Computed values

Sr-Sn-Bi compound Sr2Sn2Bi, (110) thin film, about 9 Å thick, orientation given in the ordered crystal's axes, with germanium in place of the outermost tin; DFT (r2SCAN) (remark: doubtful); electronic density of states near the Fermi level (within about 0.2 eV) 0.653 states/eV per atom
Cs2NbBr2I4 [C2/m]; TM; electronic density of states near the Fermi level (within about 0.2 eV) 1.133 states/eV per atom
alpha-cerium dicarbide(110) surface, 7.9 Å thick layer; r²SCAN+D4 (remark: doubtful: the average over energy may be far from the value at the Fermi level itself, and can even change the other way); electronic density of states near the Fermi level (within about 0.2 eV) 1.713 states/eV per atom
Co-Cu compound Co3Cu, (11-20) thin film, ~7 Å thick ({110} of the parent cubic lattice), outermost Cu replaced by Ag; hybrid DFT (HSE06); electronic density of states near the Fermi level (within about 0.2 eV) 0.231 states/eV per atom; spin polarisation of the electronic states near the Fermi level 17.75 %; max. atomic spin moment ms 2.215 μ_B
SrPtSb [P-6m2], (11-20) surface, 4.5 Å film; hybrid DFT (HSE06) (remark: doubtful); electronic density of states near the Fermi level (within about 0.2 eV) 0.591 states/eV per atom
vanadium tungsten silicide VW4Si10 [Fmmm, #69], (001) surface, 11.3 Å thick layer; rev-vdW-DF2; electronic density of states near the Fermi level (within about 0.2 eV) 0.504 states/eV per atom
CuGePSe(11-20) surface [R3m, #160], 17.3 Å thick layer; OFR2; electronic density of states near the Fermi level (within about 0.2 eV) 0.169 states/eV per atom
titanium vanadium germanide TiVGe [I4/mmm, #139], (001) surface, 6.9 Å thick layer; DFT (PBEsol); electronic density of states near the Fermi level (within about 0.2 eV) 0.834 states/eV per atom
tantalum nickel telluride TaNi2Te3 [P21/m, #11], two-dimensional crystal, N = 2 layers; HISS; electronic density of states near the Fermi level (within about 0.2 eV) 0.246 states/eV per atom
tantalum tin selenide TaSn2Se6 [C2/m, #12], two-dimensional crystal, 1L nanosheet; HSE06+D3(BJ); electronic density of states near the Fermi level (within about 0.2 eV) 0.143 states/eV per atom
Ni3B (trinickel boride) [I-4, #82], (110) surface, 11.8 Å thick layer; hybrid DFT (HSE06); electronic density of states near the Fermi level (within about 0.2 eV) 0.434 states/eV per atom
Sr-Mg-In compound SrMg5In2 [Immm, #71]; optB86b-vdW; electronic density of states near the Fermi level (within about 0.2 eV) 0.406 states/eV per atom
La-Ag-Cu compound La2AgCu [Pmc21, #26], (110) surface, 11.0 Å thick layer; DFT (r2SCAN); electronic density of states near the Fermi level (within about 0.2 eV) 1.014 states/eV per atom
CaNiCN(100) surface [P4/nmm, #129], 8.6 Å thick layer; DFT-LDA; electronic density of states near the Fermi level (within about 0.2 eV) 0.420 states/eV per atom
Pt4NiCu5, (100) film, about 13 Å thick (on the ordered crystal's own axes), with Co for the outermost Cu; hybrid DFT (HSE06); electronic density of states near the Fermi level (within about 0.2 eV) 0.255 states/eV per atom; spin polarisation of the electronic states near the Fermi level -17.46 %; max. atomic spin moment ms 2.537 μ_B
Ti-V-Zn compound TiVZn4 [P4/mmm, #123], (101) surface, 10.6 Å thick layer; DFT (r2SCAN); electronic density of states near the Fermi level (within about 0.2 eV) 0.732 states/eV per atom